| formula | symmetry | case | theory | remark | result |
|---|---|---|---|---|---|
| rhombohedral BaTiO3 | R3m | Gd on Ba's site | r²SCAN with HSE06 band edges | a further charge may be stable; this method missed its lab check | only stable charge 1 e |
| bare α-Al2O3(1-102) | - | C atom (bonded to 2 C and N) of intact adsorbed aniline, coverage 0.82 per nm² | PBEsol ΔSCF on r²SCAN+rVV10 geometries | not checked against measurements | core-level C 1s binding-energy shift (relative to C bonded to N and 2 C in gaseous aniline) 0.15 eV |
| Mo(CH2CHCHCH2)3* → Mo(CH2CHCHCH2)2(CH2CHCCH2)* + H* on Mo(110) precovered with 1.7 CH2CHCHCH2/nm² | - | 1.75 nm² surface supercell | harmonic transition-state theory on RPBE//rev-vdW-DF2 | any barrier to entering the layer is left out; may be too fast, as any rise to the separated fragments isn't counted | log10 of the reaction probability per collision from the gas (300 °C, if the layer doesn't block it) -9.0 |
| N_O near the Al2O3/Al0.25Ga0.75N(0001) interface | - | 4.5 Å deep in a-Al2O3 on N-face Al0.25Ga0.75N (000-1), interface 2, 3 Al neighbours | HSE06 | one site in one model; this method missed its lab check | isotropic N-14 hyperfine coupling of the atom with the most spin (charge state 0) 27.3 MHz |
| SiC | #216 | Ti substituting for Si at the Si-core Lomer edge dislocation, Burgers vector 1/2⟨110⟩, line along ⟨110⟩, glide plane (001), core structure: 5/7 ring, one defect per 12.3 Å of line | r²SCAN | the crystal between the cell's cores is strongly sheared | distance from Ti to its nearest atom (in the bulk, charge 0) 2.00 Å; Löwdin charge of Ti (in the bulk, charge 0) 1.16 e; relaxation volume (in the bulk, charge 0) 5.3 Å³ |
| bare Cu(100) | - | N atom (bonded to 2 H and C, and to Cu of the surface) of intact adsorbed aniline, coverage 0.99 per nm² | PBEsol ΔSCF on r²SCAN+rVV10 geometries | its lab check passed, but had no case like this | core-level N 1s binding energy (from the Fermi level, calibrated to one measured line) 400.50 eV |
| interstitial H in amorphous InGaZnO4 (cooled at 270 K/ps) | - | mean over samples | r²SCAN + transition-state theory | a learned potential made the glass; the activation energy is too high, to judge by measurements | log10 of the defect's diffusivity in cm²/s (at 100 °C, Fermi level at the conduction band minimum, with trapping at charge -1) -18.3 |
| hydroxylated (101) face of α-cristobalite SiO2 with 4.9 OH nm⁻² present as single silanols | - | band of the Hf-O stretch of OH bonded to Hf (mixed with the motion of the slab's own bonds; the highest in wavenumber of 3 such; one mode per cell) at the reacting site before the step Hf-O-H* + GaMe3 → Hf-O-GaMe2* + CH4 (earlier: HfCl4 binds at O-H and loses Cl as HCl, then H2O replaces the grafted group's Cl with OH, releasing HCl (three times)), 1.6 nm² supercell | rev-vdW-DF2 | not checked against measurements; less sure, as it couples to atoms that were held | infrared intensity (per cell, field normal to the surface) 90 km/mol |